Computed values

Compound  Case  Functional  Remark  ΔE_f, charge state 0 [eV]
interstitial H near the a-Al2O3/a-SiO2 interface  d = 2.1 Å from interface 1 into a-Al2O3, bonding: 1 O (q = +1), 2 Al (q = -1), E_F = VBM of a-Al2O3, reference: molecular H2  r2SCAN  one site in one model; not checked against measurements  2.42